Computed values

Ba$_3$Mg$_7$Zn$_2$ (R$\bar{3}$m) | DFT-r2SCAN | bulk modulus 27 GPa